Calculated properties

InGaZnO$_{4}$ (amorphous, low density, 5.53 g/cm³), O atom (bonded to 2 In and 1 Ga; 3.70 Å from the defect) at an O vacancy (charge 0; the missing O was bonded to 2 In and 1 Ga; nearest metals In at 1.9 Å, In at 2.0 Å, Ga at 2.9 Å, Zn at 3.9 Å and Zn at 4.0 Å); HSE06 on r²SCAN geometries (remark: such values missed their lab check; a learned potential made the glass); electric quadrupole coupling constant C_Q of the O-17 nucleus: 5.38 MHz